crystal  space group  case  functional  remark  result
GaAlAsSb  R3m, No. 160  neutral antimony interstitial (Sb$_\text{i}$), supercell size: 32 atoms, reference: pure elements  r2SCAN  doubtful  formation energy 3.6 eV
cerium(IV) oxide  -  slab model of the (111) surface, ≈9 Å thick, O → Se substitution at the outermost O sites  HSE06  -  ionization energy 7.3 eV
HfSnSe$_4$  -  free-standing 2D crystal  HSE06  -  electron affinity 6.0 eV
B2 nickel monoaluminide  Pm$\bar{3}$m, No. 221  tungsten substitutional on aluminum (W$_\text{Al}$), 1-in-16 replacement  PBEsol  -  density of states within about 0.4 eV of the Fermi energy 0.531 states/eV per atom